First-principles data

Formula; System; Functional; Remark; 15 eV total electron ionisation (EI) cross-section [Å²]; 20 eV total electron ionisation (EI) cross-section [Å²]; 30 eV total electron ionisation (EI) cross-section [Å²]; 50 eV total electron ionisation (EI) cross-section [Å²]; 70 eV total electron ionisation (EI) cross-section [Å²]; 100 eV total electron ionisation (EI) cross-section [Å²]
gaseous AsO2F; name: fluorodioxoarsenic; binary-encounter-Bethe (BEB) theory on Hartree-Fock orbitals with an ωB97M-V threshold; not checked against measurements; 0.131; 0.981; 2.89; 4.90; 5.69; 5.99
gaseous NO3; name: the neutral radical of the nitrato ligand; binary-encounter-Bethe (BEB) theory on Hartree-Fock orbitals with an ωB97M-V threshold; "not checked against measurements; its ionization threshold is unsure"; 0.0813; 0.664; 2.03; 3.71; 4.46; 4.80
gaseous MeCN; name: acetonitrile; binary-encounter-Bethe (BEB) theory on Hartree-Fock orbitals with an ωB97M-V threshold; not checked against measurements; 0.410; 1.50; 3.45; 5.24; 5.73; 5.71
gaseous CF3OCF3; name: bis(trifluoromethyl) ether; binary-encounter-Bethe (BEB) theory on Hartree-Fock orbitals with an ωB97M-V threshold; not checked against measurements; 0.0294; 0.365; 2.75; 6.20; 7.93; 8.93
gaseous TaF5(OH2); name: aquapentafluorotantalum; binary-encounter-Bethe (BEB) theory on Hartree-Fock orbitals with an ωB97M-V threshold; "not checked against measurements; its ionization threshold is unsure; Hartree-Fock's electronic state may differ from DFT's"; 0.0553; 0.785; 3.82; 7.32; 8.96; 9.85
gaseous 2-C4F6; name: hexafluoro-2-butyne; binary-encounter-Bethe (BEB) theory on Hartree-Fock orbitals with an ωB97M-V threshold; not checked against measurements; 0.374; 1.23; 4.25; 8.17; 9.93; 10.8
gaseous BHFCl; name: chlorofluoroborane; binary-encounter-Bethe (BEB) theory on Hartree-Fock orbitals with an ωB97M-V threshold; not checked against measurements; 0.378; 1.46; 3.38; 5.15; 5.66; 5.66
gaseous SiH3(CF3); name: (trifluoromethyl)silane; binary-encounter-Bethe (BEB) theory on Hartree-Fock orbitals with an ωB97M-V threshold; not checked against measurements; 0.304; 1.48; 4.08; 6.69; 7.62; 7.89
gaseous GeF2Cl2; name: dichlorodifluorogermane; binary-encounter-Bethe (BEB) theory on Hartree-Fock orbitals with an ωB97M-V threshold; not checked against measurements; 0.366; 2.13; 5.35; 8.42; 9.38; 9.48
gaseous SiF3(OSiH3); name: trifluoro(siloxy)silane; binary-encounter-Bethe (BEB) theory on Hartree-Fock orbitals with an ωB97M-V threshold; not checked against measurements; 0.518; 1.77; 4.91; 8.04; 9.18; 9.51
gaseous HfF4(OH2); name: aquatetrafluorohafnium; binary-encounter-Bethe (BEB) theory on Hartree-Fock orbitals with an ωB97M-V threshold; "not checked against measurements; its ionization threshold is unsure; Hartree-Fock's electronic state may differ from DFT's"; 0.0409; 0.868; 3.62; 6.68; 8.13; 8.89
gaseous [LiF]2; name: lithium fluoride dimer; binary-encounter-Bethe (BEB) theory on Hartree-Fock orbitals with an ωB97M-V threshold; "not checked against measurements; its ionization threshold is unsure"; 0.303; 1.31; 2.79; 4.18; 4.72; 4.93
gaseous SeOF3; name: trifluorooxoselenium; binary-encounter-Bethe (BEB) theory on Hartree-Fock orbitals with an ωB97M-V threshold; not checked against measurements; 0.0796; 0.638; 2.62; 5.00; 6.07; 6.59
gaseous GaF3(OMe2); name: (dimethyl ether)trifluorogallium; binary-encounter-Bethe (BEB) theory on Hartree-Fock orbitals with an ωB97M-V threshold; not checked against measurements; 0.166; 1.60; 5.21; 9.22; 10.8; 11.5
gaseous GaHF2; name: difluorohydridogallium; binary-encounter-Bethe (BEB) theory on Hartree-Fock orbitals with an ωB97M-V threshold; not checked against measurements; 0.0972; 0.732; 2.20; 3.80; 4.50; 4.83
gaseous ZrF2Cl2; name: dichlorodifluorozirconium; binary-encounter-Bethe (BEB) theory on Hartree-Fock orbitals with an ωB97M-V threshold; "not checked against measurements; Hartree-Fock's electronic state may differ from DFT's"; 0.612; 2.81; 6.34; 9.54; 10.5; 10.6